First-principles data

amorphous InGaZnO4 (cooled at 3 K/ps), O atom (bonded to 2 In, 1 Ga and 1 Zn; 3.42 Å from the defect) at an O vacancy (charge 0; the missing O was bonded to 1 Ga and 2 Zn; nearest metals Ga at 1.4 Å, Zn at 1.8 Å, Zn at 1.9 Å, Ga at 2.9 Å and Ga at 3.0 Å) by r2SCAN meta-GGA (remark: such values missed their lab check; a learned potential made the glass) → quadrupole coupling C_Q of ¹⁷O 1.60 MHz, field-gradient asymmetry η 0.54